{"formula": "2H-gold", "xc": "PBEsol", "remark": "doubtful", "energy relative to the fcc structure [meV/atom]": 3.17}